{"compound": "Ba1 Na1 O5 V2", "space_group": "P4/mmm", "method": "DFT (r2SCAN)", "bulk modulus [GPa]": 117}